First-principles data

Ni$_5$Al$_3$ (Cmmm), in the setting with a < b by LAK (remark: not checked against measurements) => total Fermi surface area, summed over both spins 24.0 Å⁻², average Fermi velocity 4.23 ×10⁵ m/s, density of states at the Fermi level 0.465 states/(eV atom)
ε1-copper germanide (Pmmn), in the setting with a < b by r2SCAN + SOC (remark: not checked against measurements) => total Fermi surface area, summed over both spins 32.0 Å⁻², average Fermi velocity 9.68 ×10⁵ m/s, density of states at the Fermi level 0.263 states/(eV atom)
ScNi$_2$Si$_2$ (I4/mmm) by TASK (remark: not checked against measurements) => total Fermi surface area, summed over both spins 33.3 Å⁻², average Fermi velocity 5.20 ×10⁵ m/s, density of states at the Fermi level 0.628 states/(eV atom)
AgCd (Pm$\bar{3}$m) by DFT (r2SCAN) (remark: not checked against measurements; the lattice has imaginary phonons at 295 K in one or more functionals) => total Fermi surface area, summed over both spins 33.6 Å⁻², average Fermi velocity 16.0 ×10⁵ m/s, density of states at the Fermi level 0.247 states/(eV atom)
Li$_2$Pd (P6/mmm) by DFT-PBEsol (remark: not checked against measurements; the lattice has imaginary phonons at 295 K in one or more functionals) => total Fermi surface area, summed over both spins 24.2 Å⁻², average Fermi velocity 8.98 ×10⁵ m/s, density of states at the Fermi level 0.240 states/(eV atom)
Hf$_2$Ni$_2$Sn (P4/mbm) by RPBE (remark: not checked against measurements; the lattice has imaginary phonons at 295 K in one or more functionals) => total Fermi surface area, summed over both spins 17.6 Å⁻², average Fermi velocity 4.86 ×10⁵ m/s, density of states at the Fermi level 0.416 states/(eV atom)
Heusler ScNi$_2$Ga by TASK (remark: not checked against measurements) => total Fermi surface area, summed over both spins 35.0 Å⁻², average Fermi velocity 5.49 ×10⁵ m/s, density of states at the Fermi level 0.541 states/(eV atom)
Al$_3$Ir (P6$_3$/mmc) by hybrid DFT (HSE06) (remark: not checked against measurements; the lattice has imaginary phonons at 295 K in one or more functionals) => total Fermi surface area, summed over both spins 10.6 Å⁻², average Fermi velocity 7.15 ×10⁵ m/s, density of states at the Fermi level 0.201 states/(eV atom)